Simulation summary

* NiCu3 (Pmmm): WC density of states within about 0.2 eV of the Fermi level 0.527 states/eV per atom, mean Fermi velocity 4.714 10⁵ m/s
* VP (I41md), on the lattice of WP: r2SCAN (remark: without LO-TO splitting) top optical phonon 363 cm⁻¹
* SrCdOTe (P63mc), on the lattice of SrZnOTe: r2SCAN+D3(BJ)-ATM static permittivity 9.9
* In4NP3 (R3m), +3% biaxial strain in the (0001) plane, other dimensions held: PET-OMAD-S (machine-learned potential) lowest optical phonon at the zone centre (negative if imaginary) 43.44 cm⁻¹
* CaTl2GeSe4 (I-42m, #121): PBEsol elastic constant C44 -3.07 GPa
* Nb4AlSiC2 (P-6m2): rSCAN computed band gap 0.00 eV
* InAl2Se3 (C2/m, #12): LDA mean electron mass 0.28 electron masses
* BaSr3Cu2O4Se2 (I4mm, #107): HSE06 volume 18.4 Å³ per atom